Compound; System; Theory; Remark; Segregation energy at the most stable site, relative to a substitutional site in bulk Cu (negative = favorable segregation) [eV]
Ta segregated at the Σ9 (114)[1-10] symmetric tilt grain boundary in fcc Cu; one solute atom per 1.08 nm²; DFT-r2SCAN; this method missed its lab check; -0.60